DFT results

We ran r2SCAN+D4 on orthorhombic sodium tetrafluoroborate(100) surface (thickness t = 6.8 Å) and found that its electron affinity is 0.94 eV.

When V_Yb⁰ in YbPb [P4/mmm] (32-atom supercell) is calculated with r²SCAN (remark: doubtful), the density of states within about 0.4 eV of the Fermi level is 4.494 states/eV per atom.

We ran r²SCAN on V_O⁰ (next to 5 Mg and 1 Zn) in ordered Mg0.5Zn0.5O [P2/m] (32-atom simulation cell, with respect to the elemental phases) and found that its formation energy is 6.47 eV.

When S_Sb in ordered In0.75Al0.25As0.75Sb0.25 [Pmm2] (site fraction 1/4) is calculated with AM05 (remark: doubtful: it includes the strain energy of another functional's geometry), the substitution energy is -0.32 eV.

When K2AuCoO4(010) surface [Amm2] (thickness t = 11.1 Å) is calculated with HSE, the mean distance to the nearest neighbour is 2.044 Å, the distance between the film's outermost nuclei is 8.761 Å and the shortest distance between two atoms is 1.818 Å.

When SrMgZnF6 [P312] is calculated with r²SCAN (remark: doubtful: it includes the strain energy of another functional's geometry), the energy of mixing from SrZn2F6 and SrMg2F6 in the P-31m structure is 0.658 meV/atom.

We ran rVV10 on Cd_Ge in tetragonal molybdenum digermanide (site fraction 1/18) (remark: doubtful: it includes the strain energy of another functional's geometry) and found that its substitution energy is 1.14 eV.

We ran r2SCAN+SOC on Pb_Ga (5-fold site) in La2Pt4NiGa3 [C222] (site fraction 1/9) (remark: doubtful: it includes the strain energy of another functional's geometry) and found that its substitution energy is 1.47 eV.

When BaTa2Se5S [Cm] is calculated with DFT-LDA (remark: doubtful: it includes the strain energy of another functional's geometry), the formation energy is -0.89 eV per atom.

We ran DFT-LDA on V5Cr(100) surface [Cmmm] (thickness t = 6.2 Å) and found that its density of states within about 0.2 eV of the Fermi level is 1.694 states/eV per atom.

We ran GGA-PBEsol on Ta4MoC4(100) surface [I4/m] (thickness t = 10.4 Å) and found that its surface energy is 2.98 J/m².

We ran GGA-PBEsol on Sc substituting for Nb in Nb2Mo2C3 [C2/m] (1 in 8) and found that its substitution energy is -0.78 eV.

When V_P⁰ in LaPSe [Pnma] (24-atom simulation cell, with respect to the elemental phases) is calculated with HSE (remark: doubtful: it includes the strain energy of another functional's geometry), the formation energy is 1.07 eV.

When La2CrGa6 [Fm-3m] is calculated with PBEsol+DMFT (remark: not the ground state), the largest lasting moment of a d shell in the paramagnet is 3.255 μB and the largest instantaneous moment of a d shell is 3.545 μB.

We ran r²SCAN on V_Au⁰ (next to 2 Ag and 10 Au) in Au7Ag2 [P-31m] (27-atom supercell) and found that its mean outward shift of the defect site's first shell of neighbours is -0.057 Å and its largest shift of a host atom is 0.080 Å.

We ran GGA-PBEsol on the (100) surface of ThCr2Si2-type ErFe2Ge2 [I4/mmm] (3.9 Å film) and found that its work function is 4.23 eV.